Formula & Symmetry & System & Theory & Remark & Result \\
\hline
Nb2WSe2Te4 & P3m1 & neutral Nb vacancy (site 1 of 2), 36-atom cell & DFT (LDA) & - & density of states within about 0.4 eV of the Fermi level 0.510 states/eV per atom \\
hcp Co & P63/mmc & As substituting for Co, 1 in 36 & DFT (r2SCAN) & - & density of states within about 0.4 eV of the Fermi level 0.822 states/eV per atom; spin polarisation near the Fermi level -65.76 %; largest spin moment on one atom 1.862 μB \\
tetragonal PdNi$_{2}$Sn & P4/mmm & - & DFT (PBEsol) & doubtful: the average over energy may be far from the value at the Fermi level itself, and can even change the other way & density of states within about 0.4 eV of the Fermi level 0.757 states/eV per atom \\
orthorhombic RhCoNi$_{4}$Al$_{6}$ & Pmm2 & Zn$_\text{Ni}$ (site 4 of 4), 1/8 substitution & r²SCAN+rVV10 & - & density of states within about 0.4 eV of the Fermi level 0.379 states/eV per atom; spin polarisation near the Fermi level -5.15 %; net spin moment of the cell 2.174 μB; largest spin moment on one atom 1.004 μB \\
sudovikovite (PtSe$_{2}$) & - & Sn$_\text{Se}$, 1/18 substitution & DFT (PBEsol) & - & density of states within about 0.4 eV of the Fermi level 0.241 states/eV per atom \\
hexagonal Ti$_{4}$AuZnC$_{2}$ & P$\bar{6}$m2 & B$_\text{C}$, 1/8 substitution & r²SCAN+SOC & - & density of states within about 0.4 eV of the Fermi level 0.656 states/eV per atom \\
Nb8N & P42/mnm & W substituting for Nb (14-fold site), 1 in 32 & DFT (r2SCAN) & - & density of states within about 0.4 eV of the Fermi level 0.813 states/eV per atom \\
PdCu4 & P42/m & Zn substituting for Cu (site 2 of 4), 1 in 32 & DFT (r2SCAN) & - & density of states within about 0.4 eV of the Fermi level 0.293 states/eV per atom \\
ZrCoSi & P4/nmm & Al substituting for Si, 1 in 8 & SG4 & - & density of states within about 0.4 eV of the Fermi level 0.748 states/eV per atom \\
tetragonal PdNi$_{5}$Se$_{8}$ & I$\bar{4}$m2 & Se$_\text{Ni}^{×}$ (6-fold site), 28 atoms per supercell & DFT (r2SCAN) & - & density of states within about 0.4 eV of the Fermi level 0.585 states/eV per atom \\
cubic Mn$_{2}$CoSn & F$\bar{4}$3m & Ti$_\text{Mn}$ (next to 4 Mn and 4 Sn), 1/16 substitution & hybrid DFT (HSE06) & doubtful: the run may have ended in a false, metastable or unconverged electronic or spin state & density of states within about 0.4 eV of the Fermi level 0.405 states/eV per atom; spin polarisation near the Fermi level -27.46 %; net spin moment of the cell 69.64 μB; largest spin moment on one atom 4.025 μB \\
MnPtNi2 & I-4m2 & Cu substituting for Mn, 1 in 8 & DFT (r2SCAN) & - & density of states within about 0.4 eV of the Fermi level 0.894 states/eV per atom; spin polarisation near the Fermi level -52.86 %; largest spin moment on one atom 3.849 μB \\
U2Co2Al & P4/mbm & - & r²SCAN+rVV10 & - & density of states within about 0.4 eV of the Fermi level 1.851 states/eV per atom \\
hexagonal ScGaAl & P$\bar{6}$m2 & - & r²SCAN+SOC & - & density of states within about 0.4 eV of the Fermi level 0.343 states/eV per atom \\
L21 HfNi$_{2}$Al & - & - & hybrid DFT (HSE06) & - & density of states within about 0.4 eV of the Fermi level 0.495 states/eV per atom \\
cubic WSTe & F$\bar{4}$3m & - & DFT (PBEsol) & - & density of states within about 0.4 eV of the Fermi level 0.632 states/eV per atom \\
B11 TiAg & - & Cd$_\text{Ti}$, 1/16 substitution & DFT (PBEsol) & - & density of states within about 0.4 eV of the Fermi level 0.635 states/eV per atom \\
W & - & Gd$_\text{W}$, 1/32 substitution & HSE03 & doubtful & density of states within about 0.4 eV of the Fermi level 0.318 states/eV per atom \\
monoclinic Hf$_{2}$Zr$_{2}$S$_{7}$Te & Pm & Se$_\text{S}$ (site 3 of 7), 1/14 substitution & HSE06+D3(BJ) & - & density of states within about 0.4 eV of the Fermi level 0.073 states/eV per atom \\
PtSi2 & Pnnm & - & DFT (PBEsol) & doubtful: the k-mesh, or the interpolation on it, may be too coarse & density of states within about 0.4 eV of the Fermi level 0.316 states/eV per atom \\
cubic Zn$_{3}$PbSe$_{4}$ & Pm$\bar{3}$m & - & r²SCAN+SOC & - & density of states within about 0.4 eV of the Fermi level 0.161 states/eV per atom \\
tetragonal Ni$_{4}$Cu$_{4}$Zn & I4/mmm & - & SOGGA & - & density of states within about 0.4 eV of the Fermi level 0.990 states/eV per atom \\
MnAu5In & P4/mmm & - & DFT (r2SCAN) & - & density of states within about 0.4 eV of the Fermi level 0.377 states/eV per atom; spin polarisation near the Fermi level -15.71 %; largest spin moment on one atom 4.467 μB \\
rhombohedral BaPtPd$_{2}$Ga$_{4}$ & R$\bar{3}$m & N$_\text{i}^{×}$, 32 atoms per supercell & hybrid DFT (HSE06) & - & density of states within about 0.4 eV of the Fermi level 0.297 states/eV per atom \\